Crystal, Case, Functional, Remark, ⁷¹Ga quadrupolar coupling constant C_Q [MHz]
glassy InGaZnO₄, "Ga atom (bonded to 4 O; 3.76 Å from the defect) at an O vacancy (charge 0; the missing O was bonded to 2 In and 1 Ga; nearest metals In at 1.9 Å, In at 1.9 Å, Ga at 3.0 Å, In at 3.1 Å and Ga at 3.5 Å)", LAK on r²SCAN geometries, "such values missed their lab check; a learned potential made the glass; the sign means little, as η is near 1", -23.8